DFT results

Formula & Symmetry & Case & Method & Remark & Energy of formation [eV] \\
\hline
CaMg2Pt & Pnma & neutral Ca vacancy defect (VCa), 32-atom supercell, referenced to the pure elements & r2SCAN & - & 2.2 \\
Ag3Sn & I4/mmm & neutral Ag vacancy defect (VAg) (site 1 of 2), 32-atom supercell, Ag-rich conditions & r2SCAN & - & 0.2 \\
SnSi7Ge8 & P3m1 & neutral Sn antisite on the Si site (SnSi) (site 1 of 3), 32-atom supercell, referenced to the pure elements & r2SCAN & - & 0.3 \\
W2Ir9Pt & P4/mmm & neutral Ir antisite on the Pt site (IrPt), 48-atom supercell, referenced to the pure elements & r2SCAN+SOC & doubtful: it includes the strain energy of another functional's geometry & 0.2 \\
Y2RuNi3Ga4 & P-4m2 & neutral Ga vacancy (site 1 of 3), 30-atom cell, from the pure elements & SevenNet-0 (machine-learned potential) & - & 1.1 \\
MoCr4Ir & F-43m & neutral Mo vacancy defect (VMo), 24-atom supercell, referenced to the pure elements & SCAN & doubtful: it includes the strain energy of another functional's geometry & 3.7 \\
CaMgAl4 & F-43m & neutral Mg antisite on the Al site (MgAl), 48-atom supercell, referenced to the pure elements & PBEsol & doubtful & 0.2 \\
NbV2C2 & R-3m & neutral vanadium vacancy defect (Va_V), 35-atom supercell, referenced to the pure elements & r2SCAN & - & 4.0 \\